{"compound": "amorphous HfO2 with 6.7 OH per nm²", "system": "tricarbonyl(trimethylenemethane)ruthenium adsorbed on a full inhibitor layer of acetic acid (bound by AcOH + OH* → C2H3O2* + H2O; 6.7 per nm²), less one molecule per cell,, 1.19 nm² cell", "method": "optB88-vdW//r2SCAN+rVV10", "remark": "not checked against measurements; one patch of a glass that a learned potential made", "molecular adsorption energy (negative if bound) [eV]": -0.69}
{"compound": "non-crystalline SiO₂ with 4.1 surface OH groups per square nanometer", "system": "Mo(C6H6)2 adsorbed on a full inhibitor layer of bis(dimethylamino)dimethylsilane (bound by SiMe2(NMe2)2 + H* → SiC4H12N* + C2H7N; 2.1 per nm²), 1.45 nm² surface unit cell", "method": "rev-vdW-DF2//r2SCAN+rVV10", "remark": "not checked against measurements; a structure isn't fully relaxed; one patch of a glass that a learned potential made; the slab has a lower form", "molecular adsorption energy (negative if bound) [eV]": -0.68}